First-principles data

compound; symmetry; case; method; strain averaged over the two transverse directions [%]
Sr2RuSnO6; I4/m; +1.6% uniaxial strain along [001]; DFT (PBE); -0.542
LaCu2Sn2; P4/nmm; +4.5% [001] uniaxial strain; DFT (r2SCAN); -1.451